formula, space group, case, method, remark, highest-frequency Γ mode without LO–TO splitting [cm^-1]
TaTi2Ru, "P4/mmm, No. 123", -, PET-OMat-S (machine-learned potential), without LO-TO splitting, 301
CaHfTiPt2, I-4m2, -, GGA-PBEsol, without LO-TO splitting, 254
Zr2AuC, "P6_3/mmc, No. 194", -, GGA-PBEsol, without LO-TO splitting, 538
Ga7P3As2Sb2, "R3m, No. 160", +2.4% shear strain between [11-20] and [0001], PET-OMat-S (machine-learned potential), without LO-TO splitting, 348
GaAl2PBi2, "P3m1, No. 156", -, GGA-PBEsol, without LO-TO splitting, 408
LuPd4In, "F-43m, No. 216", -, r²SCAN, without LO-TO splitting, 297
Ti3Pt, Pm-3n, +3% shear strain between [001] and [110], r²SCAN, without LO-TO splitting, 310
ordered Mg0.4Zn0.6S0.2Se0.8, "R3m, No. 160", -, PET-OMat-S (machine-learned potential), without LO-TO splitting, 337
La2PtPdP2, P-6m2, +2% biaxial strain in the (0001) plane, HSE, without LO-TO splitting, 251
B4P2NSb, P-4m2, -, GGA-PBEsol, without LO-TO splitting, 818
ordered In0.75Al0.25Sb0.25As0.75, "Amm2, No. 38", -, r²SCAN, without LO-TO splitting, 335
Li2PtO3, C2/m, "+2.25% uniaxial strain along [100], other dimensions held", r²SCAN, without LO-TO splitting, 597